DFT-r2SCAN run on RaSnWO₆ in Cmcm, orthorhombic finished: formation energy = -2.39 eV per atom
DFT-r2SCAN run on YScAl₂O₆ in I4₁/a, tetragonal finished: formation energy = -3.60 eV per atom
vdW-DF3-opt2 run on MgAl₂Sb₂Se₄ in P3̄m1, trigonal finished: formation energy = -0.73 eV per atom
r2SCAN+rVV10 run on ScAg₃GaBi₃ in Pm, monoclinic finished: formation energy = -0.16 eV per atom
r2SCAN+rVV10 run on ZnCr2ZrSe6 in P-3m1 finished: formation energy = -0.96 eV per atom
DFT-r2SCAN run on antiperovskite Mn₃NiN in Pm3̄m, cubic finished: formation energy = -0.36 eV per atom
DFT-r2SCAN run on CaAgO₂ in C2/m, monoclinic finished: formation energy = -1.67 eV per atom
r2SCAN+rVV10 run on Sc₄Sb₂S₉ in C2/m, monoclinic finished: formation energy = -1.54 eV per atom
DFT-r2SCAN run on Mn4GaSb in P-6m2 finished: formation energy = -0.09 eV per atom
DFT-r2SCAN run on SrCu₄O₃ in I4̄, tetragonal finished: formation energy = -1.07 eV per atom
r2SCAN+rVV10 run on Zr₅Bi₂As in Pnma, orthorhombic, no spin finished: formation energy = -0.72 eV per atom
r2SCANh run on Lu₂MgWO₄N₂ in P2₁, monoclinic finished: formation energy = -2.57 eV per atom
DFT-r2SCAN run on TaNb3N4 in P63/mmc finished: formation energy = -1.30 eV per atom
DFT-r2SCAN run on SrRh₂Se₄ in P2/c, monoclinic finished: formation energy = -1.00 eV per atom
DFT-r2SCAN run on FrWCl7 in P-1 finished: formation energy = -1.29 eV per atom
r2SCAN+U run on tetragonal BiFeO₃ finished: formation energy = -1.52 eV per atom